We ran r2SCAN with HSE06's shift on glassy 60.2SiO$_2$–20.5Nb$_2$O$_5$–19.3TiO$_2$ (mol%) (remark: a learned potential made the glass) and found that its theoretical optical band gap (Tauc) is 4.45 eV and its index of refraction (n) for 633 nm light is 1.821. When glassy As$_{34}$Sb$_{14}$Te$_{52}$ is calculated with r2SCAN+rVV10 (remark: a learned potential made the glass), the dens. is 5.521 g/cm^3, the Young's modulus of elasticity is 20.0 GPa, the average atomic coordination is 2.61, the bond length averaged over all bonds is 2.718 Å and the formation energy relative to the pure elements is 0.0785 eV/atom. When glassy 76.5SiO$_2$–23.5La$_2$O$_3$ (mol%) is calculated with r2SCAN with HSE06's shift (remark: a learned potential made the glass), the index of refraction (n) for 633 nm light is 1.737. When glassy 83SiO$_2$–17P$_2$O$_5$ (mol%) is calculated with r²SCAN (remark: a learned potential made the glass), the low-frequency dielectric constant is 4.25.